First-principles data

Compound, Space group, Case, Functional, Result
manganese tin sulfide Mn2SnS4, Cmmm, transition: Néel, "r²SCAN linear response, mean field", mean-field Néel temperature T_N from linear-response theory 244 K
(H3O)CoBr3, R3c, transition: Néel, "r²SCAN linear response, mean field", mean-field Néel temperature T_N from linear-response theory 317 K
strontium manganese chloride SrMnCl5, Pmmm, -, "r²SCAN linear response, mean field", mean-field Néel temperature T_N from linear-response theory 317 K
perovskite NdCrO3, -, -, "r²SCAN linear response, mean field", mean-field Néel temperature T_N from linear-response theory 243 K
CsMnP, P4/nmm, transition: Néel, "r²SCAN linear response, mean field", mean-field Néel temperature T_N from linear-response theory 1106 K
cesium iron zinc phosphide CsFeZnP2, I-4m2, -, "r²SCAN linear response, mean field", mean-field Néel temperature T_N from linear-response theory 1449 K
nickel manganese selenide Ni2MnSe3, P63/mmc, -, "r²SCAN linear response, mean field", mean-field Néel temperature T_N from linear-response theory 706 K
vanadium oxide VO, C2/m, transition: Néel, r²SCAN+U linear response, mean-field Néel temperature T_N from linear-response theory 1303 K; paramagnetic Curie temperature θp from linear-response theory -1636 K; spin-wave bandwidth (linear response) 323 meV; magnon velocity from linear response 92.0 km s⁻¹